Crystal  Theory  Elongation of the equilibrium crystal shape  Equilibrium crystal shape (ECS) flatness  Wulff area fraction of the main facet family [%]  Average surface energy of the equilibrium crystal shape [J/m²]  5 nm particle formation energy [eV/atom]  Wadell sphericity of the Wulff polyhedron
alpha-hafnium  DFT-r2SCAN  1.02  1  44  2.01  0.346  0.97